## ordered Hf0.2Zr0.8C in C2/m, #12, neutral carbon vacancy (site 1 of 3), periodic cell with 30 atoms
BEEF-vdW results
mean density of states in a window of roughly ±0.4 eV centred on EF: 0.174 states/eV per atom

## Ru2RhCoAl4 in R3m
SevenNet-0 (machine-learned potential) results
second-order elastic constant C44: 45.24 GPa
ν_VRH: 0.361
longitudinal wave velocity of the polycrystalline aggregate: 5.933 km/s
transverse sound velocity vt of the polycrystalline aggregate: 2.768 km/s
Debye temperature from elastic constants: 392.7 K

## CdZn3S2Te2 in P3m1, #156, neutral cadmium vacancy, relative to the pure elements, supercell of 32 atoms
optB88-vdW results
remark: doubtful: it includes the strain energy of another functional's geometry
E_f: 2.6 eV

## CaInClBr2 (100) surface in Cmcm, #63, 8.5 Å thick layer
SOGGA results
remark: doubtful: it includes the strain energy of another functional's geometry
E_surf: 0.3 J m-2

## BiSb2Te3 in P-3m1, #164, neutral tellurium vacancy (next to 3 Sb), periodic cell with 48 atoms
r2SCAN+D3(BJ) results
mean outward displacement of first-shell atoms from the defect site: -0.129 Å
maximum host-atom displacement: 0.164 Å

## Zr5AlSn3 in P6_3/mcm, #193, neutral tin interstitial, relative to the pure elements, supercell of 36 atoms
r2SCAN+rVV10 results
remark: doubtful: it includes the strain energy of another functional's geometry
E_f: 3.6 eV

## Zr3Pd4P2As2 in I-42m, #121
HSE06 results
computed energy band gap: 0.8 eV

## Ru2GeSn in P4/mmm, neutral Sn vacancy, 32-atom cell, from the pure elements
SevenNet-l3i5 (machine-learned potential) results
remark: doubtful: it relaxed to a cell whose proportions differ from the given one's by over 8%
E_f: -0.1 eV

## Zr2NiP2 (10-10) surface in P6_3/mmc, #194, 13.0 Å thick layer
PBEsol results
workfunction: 3.8 eV

## Br2ICl in C2/m, #12
rev-vdW-DF2 results
hole effective mass (harmonic mean over directions): 1.352 m0
modulus of rigidity (Hill average): 6.12 GPa
polycrystalline Young's modulus (Hill): 15.75 GPa
maximum phonon frequency at Γ (simulation cell): 248.0 cm-1
alloy formation enthalpy from the Cmcm parent compounds BrCl and BrI: -16.80 meV per atom
ν_VRH: 0.288

## CoNiCuSi in F-43m, #216, neutral nickel on the copper site, periodic cell with 32 atoms
r2SCAN+rVV10 results
remark: doubtful
net spin magnetisation per cell: 10.38 μ_B

## AgAl6 in I4/mmm, neutral Al vacancy (site 3 of 3), 35-atom cell, Ag-rich
PET-MAD-S 1.6 (machine-learned potential) results
E_f: 0.7 eV

## Ba2Sr2Sb2O in I4/mmm, #139, bismuth dopant on an antimony site, 1 of 10 replaced
BLYP results
remark: doubtful: it includes the strain energy of another functional's geometry
substitutional energy: 0.4 eV

## MoCo4 in C2/m
r²SCAN results
mean density of states in a window of roughly ±0.4 eV centred on EF: 0.852 states/eV per atom
spin polarization near the Fermi level: -60.98 %
largest single-site spin moment (m_max): 1.567 μ_B
ν_VRH: 0.298
longitudinal wave velocity of the polycrystalline aggregate: 5.352 km/s
transverse sound velocity vt of the polycrystalline aggregate: 2.873 km/s

## ScZrSi in P4/nmm, (100) surface, 12.0 Å film
HSE06 results
workfunction: 3.4 eV

## Cu8AgPd5In6Sn4 in Pm, #6
PET-OMAD-S (machine-learned potential) results
E_form: 0.0 eV atom⁻¹

## NaGaAs in C2/m, #12
r²SCAN results
mean atomic volume: 23 Å³/atom

## YVGe in P4/nmm, #129
PBEsol results
net spin moment: 0.2 μB/atom

## V3WRu2 in Cmmm, #65
PET-OMat-S (machine-learned potential) results
E_form: -0.2 eV atom⁻¹

## SrLa4Ag5 in P4/mmm
r²SCAN results
E_form: -0.3 eV atom⁻¹

## TlSe-type InGaTe2 in I4/mcm
vdW-DF2 results
computed maximum bandgap in the neighbourhood of the Fermi energy: 0.262 eV
computed E_gap (HOMO-LUMO): 0.262 eV

## Mg2CuInS4 (100) surface in I-42m, #121, 8.4 Å thick layer
r2SCAN+D4 results
computed energy band gap: 1.5 eV

## La2YSb2 in P4/mbm, (100) surface, 12.5 Å film
optPBE-vdW results
workfunction: 3.5 eV

## Mn2CuAs2O8 in P-1
HSE06 results
hole effective mass (harmonic mean over directions): 2.395 m0
largest single-site spin moment (m_max): 4.349 μ_B